First-principles data

| compound | space group | case | functional | remark | ²⁷Al Fermi contact coupling A$_{iso}$ [MHz] | b(²⁷Al) = (A$_{∥}$ − A$_{iso}$)/2 [MHz] |
|---|---|---|---|---|---|---|
| w-AlN | - | Zr$_\text{Al}$-Ti$_\text{Al}$, charge +1, spin 1/2, about Cs symmetry, nucleus: Al with 4 N at 1.86 to 1.90 Å, 3.23 Å from the atom with the most spin, mean of 2 alike | HSE06 | the isotropic part lacks core polarization | 4.46 | 0.77 |
| α-Al2O3 | R-3c | Mo on Al's site, charge 0, spin 3/2, about C3 symmetry, nucleus: Al with 6 O at 1.84 to 1.98 Å, 3.53 Å from the atom with the most spin, mean of 3 alike | HSE06 | the isotropic part lacks core polarization | 4.23 | 0.61 |